Relaxed structures from a DFT study of the gas-phase abstraction Rh(cod)Cp + F → Rh(cyclo[CH2CH2CHCHCH2CHCHCH])Cp + HF; cod: 1,5-cyclooctadiene

They can include metastable forms and fragments. Learned potentials proposed many of the starting structures.

The products' complex (13 C, 1 F, 17 H and 1 Rh atoms, doublet), relaxed in ωB97X-D3(BJ):
32
pbc="F F F"
Rh 0.414 -0.036 0.498
C -0.201 -1.514 -0.903
H 0.505 -2.349 -0.837
C 0.246 -0.388 -1.623
H 1.254 -0.441 -2.047
C -0.665 0.655 -2.273
H -1.595 0.187 -2.639
H -0.16 1.062 -3.161
C -0.914 1.773 -1.293
H -0.668 2.798 -1.585
H 1.655 1.576 -0.909
C -1.151 1.501 0.071
H -1.075 2.354 0.755
C -1.649 0.266 0.62
H -1.95 0.337 1.671
C -2.488 -0.705 -0.212
H -2.931 -0.168 -1.064
H -3.338 -1.06 0.391
C -1.652 -1.899 -0.684
H -2.075 -2.359 -1.597
H -1.669 -2.68 0.093
C 2.013 -1.253 1.53
H 2.239 -2.287 1.268
C 2.639 -0.092 0.954
H 3.42 -0.098 0.194
C 2.095 1.058 1.58
H 2.377 2.092 1.385
C 1.078 0.609 2.488
H 0.474 1.251 3.131
C 1.081 -0.826 2.508
H 0.459 -1.464 3.133
F 2.233 2.102 -1.442

The reactants' complex (13 C, 1 F, 17 H and 1 Rh atoms, doublet), relaxed in ωB97X-D3(BJ):
32
pbc="F F F"
Rh 0.7 0.271 0.19
C -0.047 -1.451 -0.917
H 0.808 -2.127 -1.018
C -0.063 -0.341 -1.757
H 0.807 -0.183 -2.397
C -1.303 0.455 -2.127
H -2.17 -0.222 -2.164
H -1.17 0.835 -3.15
C -1.566 1.65 -1.193
H -2.638 1.924 -1.207
H -0.989 2.508 -1.558
C -1.118 1.413 0.231
H -0.867 2.321 0.789
C -1.327 0.239 0.96
H -1.228 0.312 2.048
C -2.13 -0.951 0.45
H -2.883 -0.598 -0.269
H -2.695 -1.388 1.288
C -1.237 -2.029 -0.179
H -1.821 -2.683 -0.853
H -0.846 -2.68 0.62
C 1.549 -0.282 2.257
H 0.908 -0.586 3.085
C 2.145 -1.132 1.314
H 2.049 -2.217 1.275
C 2.876 -0.307 0.378
H 3.454 -0.669 -0.473
C 2.828 1.036 0.836
H 3.232 1.898 0.312
C 1.908 1.078 1.915
H 1.609 1.97 2.466
F 1.227 1.938 -1.154
